Calculated properties

According to r²SCAN+rVV10, Mn3Ge2Te5 in P-3m1 has a largest atomic moment of 4.38 μB, a magnetisation of 0.00 T and a lead of parallel spins over the best other order of -102 meV per magnetic atom.
At the DFT-r2SCAN level, VNiP in P-62m shows a largest atomic moment of 1.29 μB, a magnetisation of 0.53 T, a size of the spin polarisation at Fermi level of 30 % and a lead of parallel spins over the best other order of 11 meV per magnetic atom.